DFT-HSE06 gives F6NaRbZr (Cmcm, No. 63) a computed minimum vertical gap between the valence and conduction bands of 9.09 eV.